harmonic transition-state theory on optB88-vdW//rev-vdW-DF2 run on elementary step CH3N(C)CH2CH2N* → CH3NCH2CH2N* + C* on NiAl(110) with mixed Al/Ni termination (remark: the same calculation in rev-vdW-DF2 missed its lab check on barriers) finished: log10(k_f/s⁻¹) at 200 °C = 1.9, log10(k_f/s⁻¹) at 300 °C = 3.8, log10(k_f/s⁻¹) at 400 °C = 5.1, log10 of the reverse rate constant in s⁻¹ at 300 °C, per site at unit coverages = 4.2
harmonic transition-state theory on optB88-vdW//rev-vdW-DF2 run on reaction cyclo[C(CH2CH3)CH2CHCHCHCH]* → PhEt* + H* on Ru(10-11), PhEt: ethylbenzene (remark: the same calculation in rev-vdW-DF2 missed its lab check on barriers) finished: log10(k_f/s⁻¹) at 200 °C = 10.5, log10(k_f/s⁻¹) at 300 °C = 11.0, log10(k_f/s⁻¹) at 400 °C = 11.4, log10 of the reverse rate constant in s⁻¹ at 300 °C, per site at unit coverages = 4.0
harmonic transition-state theory on rev-vdW-DF2 run on cyclo[C(CH2CH3)CH2CH2CH2CH]* → cyclo[C(CH2CH3)CH2CH2CHCH]* + H* on Rh(211) (remark: this method missed its lab check on barriers) finished: log10(k_f/s⁻¹) at 200 °C = 10.9, log10(k_f/s⁻¹) at 300 °C = 11.3, log10(k_f/s⁻¹) at 400 °C = 11.6, log10 of the reverse rate constant in s⁻¹ at 300 °C, per site at unit coverages = 7.2, base-10 logarithm of the reactive sticking coefficient at 300 °C = 0.0
harmonic transition-state theory on optB88-vdW//rev-vdW-DF2 run on the reaction AlHI2* → AlHI* + I* on Al/Ir-terminated IrAl(110) (remark: the same calculation in rev-vdW-DF2 missed its lab check on barriers; a bond is so stretched that an adsorbate may be little more than its pieces; the barrier may be too low, as DFT didn't follow the whole path) finished: log10(k_f/s⁻¹) at 200 °C = 9.4, log10(k_f/s⁻¹) at 300 °C = 9.9, log10(k_f/s⁻¹) at 400 °C = 10.3, log10 of the reverse rate constant in s⁻¹ at 300 °C, per site at unit coverages = 6.8
harmonic transition-state theory on RPBE//rev-vdW-DF2 run on the reaction C2H6* → C2H5* + H* on Si-terminated C49-TiSi2(021) (axes a < c < b) finished: log10(k_f/s⁻¹) at 200 °C = -6.4, log10(k_f/s⁻¹) at 300 °C = -3.4, log10(k_f/s⁻¹) at 400 °C = -1.2, log10 of the reverse rate constant in s⁻¹ at 300 °C, per site at unit coverages = -2.5, base-10 logarithm of the reactive sticking coefficient at 300 °C = -18.1
harmonic transition-state theory on r²SCAN+rVV10//rev-vdW-DF2 run on the reaction MoO(C2H5)F3* → MoOF3* + C2H5* on Mo(110) (remark: the same calculation in rev-vdW-DF2 missed its lab check on barriers) finished: log10(k_f/s⁻¹) at 200 °C = 7.9, log10(k_f/s⁻¹) at 300 °C = 8.8, log10(k_f/s⁻¹) at 400 °C = 9.5, log10 of the reverse rate constant in s⁻¹ at 300 °C, per site at unit coverages = 2.9
harmonic transition-state theory on optB88-vdW//rev-vdW-DF2 run on Langmuir–Hinshelwood step IrF6* + AlH3* → IrF5* + AlH3F* on Ir(111) (remark: the same calculation in rev-vdW-DF2 missed its lab check on barriers; a bond is so stretched that an adsorbate may be little more than its pieces; the barrier may be far too high, as the path may not begin at the reactant's lowest pose) finished: base-10 logarithm of the per-site forward rate constant in s⁻¹ at 200 °C and unit coverages = 7.6, base-10 logarithm of the per-site forward rate constant in s⁻¹ at 300 °C and unit coverages = 8.4, base-10 logarithm of the per-site forward rate constant in s⁻¹ at 400 °C and unit coverages = 9.0, log10 of the reverse rate constant in s⁻¹ at 300 °C, per site at unit coverages = -18.0
harmonic transition-state theory on RPBE//rev-vdW-DF2 run on reaction MoCl5* + Si* → MoCl4* + SiCl* on Si-terminated hexagonal MoSi2(10-11) (remark: the surface itself rearranges) finished: base-10 logarithm of the per-site forward rate constant in s⁻¹ at 200 °C and unit coverages = 2.1, base-10 logarithm of the per-site forward rate constant in s⁻¹ at 300 °C and unit coverages = 4.0, base-10 logarithm of the per-site forward rate constant in s⁻¹ at 400 °C and unit coverages = 5.4, log10 of the reverse rate constant in s⁻¹ at 300 °C, per site at unit coverages = -3.1
harmonic transition-state theory on optB88-vdW//rev-vdW-DF2 run on the reaction Sc(Me-amd)* → Sc(CH3NC(CH3)NCH2)* + H* on Sc/Si-terminated ScSi(010) (axes c < a < b), Me-amd: N,N'-dimethylacetamidinate (remark: the same calculation in rev-vdW-DF2 missed its lab check on barriers; the program warned about an electronic state; the barrier may be too low, as DFT didn't follow the whole path) finished: log10(k_f/s⁻¹) at 200 °C = 3.6, log10(k_f/s⁻¹) at 300 °C = 5.2, log10(k_f/s⁻¹) at 400 °C = 6.3
harmonic transition-state theory on optB88-vdW//rev-vdW-DF2 run on reaction Al(EtCp)(CH3)* → Al(EtCp)* + CH3* on Al/Co-terminated CoAl(110) (remark: the same calculation in rev-vdW-DF2 missed its lab check on barriers; a much lower path may exist) finished: log10(k_f/s⁻¹) at 200 °C = -4.1, log10(k_f/s⁻¹) at 300 °C = -1.4, log10(k_f/s⁻¹) at 400 °C = 0.5, log10 of the reverse rate constant in s⁻¹ at 300 °C, per site at unit coverages = -1.2
harmonic transition-state theory on optB88-vdW//rev-vdW-DF2 run on dissociation of Ti(CH3C(CH2)CH3)Cl3* into TiCl3* and CH3C(CH2)CH3* on Al-terminated γ-TiAl(110) (remark: the same calculation in rev-vdW-DF2 missed its lab check on barriers) finished: log10(k_f/s⁻¹) at 200 °C = 9.0, log10(k_f/s⁻¹) at 300 °C = 9.8, log10(k_f/s⁻¹) at 400 °C = 10.3, log10 of the reverse rate constant in s⁻¹ at 300 °C, per site at unit coverages = 7.4
harmonic transition-state theory on rev-vdW-DF2 run on surface reaction SiH3Cl(a) → SiH3(a) + Cl(a) on the Si termination of CoSi2(111) in the presence of 16.1 preadsorbed Si atoms per nm², supercell area of 1.12 nm² (remark: this method missed its lab check on clean surfaces' barriers) finished: log10(k_f/s⁻¹) at 200 °C = 3.5, log10(k_f/s⁻¹) at 300 °C = 5.0, log10(k_f/s⁻¹) at 400 °C = 6.0, log10 of the reverse rate constant in s⁻¹ at 300 °C, per site at unit coverages = -2.9, base-10 logarithm of the reactive sticking coefficient at 300 °C = -7.6
harmonic transition-state theory on r²SCAN+rVV10//rev-vdW-DF2 run on formation of cyclo[CH(SiH)CHCHCHCH]* and H* from cyclo[CH(SiH2)CHCHCHCH]* on the Si termination of MnP-type RhSi(011) (lattice constants b < a < c) (remark: the same calculation in rev-vdW-DF2 missed its lab check on barriers) finished: log10(k_f/s⁻¹) at 200 °C = 7.6, log10(k_f/s⁻¹) at 300 °C = 8.7, log10(k_f/s⁻¹) at 400 °C = 9.4, log10 of the reverse rate constant in s⁻¹ at 300 °C, per site at unit coverages = 9.7
harmonic transition-state theory on optB88-vdW//rev-vdW-DF2 run on the reaction CCCC* → CCC* + C* on Si-terminated NbSi2(10-12) (remark: the same calculation in rev-vdW-DF2 missed its lab check on barriers; the surface itself rearranges) finished: log10(k_f/s⁻¹) at 200 °C = -1.8, log10(k_f/s⁻¹) at 300 °C = 0.9, log10(k_f/s⁻¹) at 400 °C = 2.8
harmonic transition-state theory on r²SCAN+rVV10//rev-vdW-DF2 run on reaction Sc(cyclo[CCHCHCHCH])* → Sc* + cyclo[CCHCHCHCH]* on Al/Sc-terminated Al3Sc(111) precovered with 13.8 Al per nm², supercell area of 1.16 nm² (remark: the same calculation in rev-vdW-DF2 missed its lab check on clean surfaces' barriers; the surface itself rearranges; DFT didn't follow the whole path) finished: log10(k_f/s⁻¹) at 200 °C = -13.3, log10(k_f/s⁻¹) at 300 °C = -8.7, log10(k_f/s⁻¹) at 400 °C = -5.5
harmonic transition-state theory on RPBE//rev-vdW-DF2 run on the reaction acac* → CH3CCHC(CH3)O* + O* on Al/Rh-terminated RhAl(110), acac: acetylacetonate finished: log10(k_f/s⁻¹) at 200 °C = 8.2, log10(k_f/s⁻¹) at 300 °C = 9.0, log10(k_f/s⁻¹) at 400 °C = 9.5, log10 of the reverse rate constant in s⁻¹ at 300 °C, per site at unit coverages = 6.5
harmonic transition-state theory on rev-vdW-DF2 run on the reaction Ta(cyclo[CCHCHCHCH])(Cp)* → Ta(Cp)* + cyclo[CCHCHCHCH]* on Si-terminated TaSi2(10-12) (remark: this method missed its lab check on barriers) finished: log10(k_f/s⁻¹) at 200 °C = 4.3, log10(k_f/s⁻¹) at 300 °C = 5.8, log10(k_f/s⁻¹) at 400 °C = 7.0, log10 of the reverse rate constant in s⁻¹ at 300 °C, per site at unit coverages = 1.7
harmonic transition-state theory on rev-vdW-DF2 run on CH3NH* ⟶ CH3N* + H* at the Si-terminated (011) facet of IrSi (lattice constants b < a < c) (remark: this method missed its lab check on barriers) finished: log10(k_f/s⁻¹) at 200 °C = -1.6, log10(k_f/s⁻¹) at 300 °C = 0.7, log10(k_f/s⁻¹) at 400 °C = 2.4, log10 of the reverse rate constant in s⁻¹ at 300 °C, per site at unit coverages = 8.7
harmonic transition-state theory on optB88-vdW//rev-vdW-DF2 run on the reaction iPr-amd* → CH3CH(CH3)NC(CH2)NCH(CH3)CH3* + H* on Si-terminated NiSi2(111), iPr-amd: N,N'-diisopropylacetamidinate (remark: the same calculation in rev-vdW-DF2 missed its lab check on barriers) finished: log10(k_f/s⁻¹) at 200 °C = 5.4, log10(k_f/s⁻¹) at 300 °C = 6.7, log10(k_f/s⁻¹) at 400 °C = 7.6, log10 of the reverse rate constant in s⁻¹ at 300 °C, per site at unit coverages = 6.5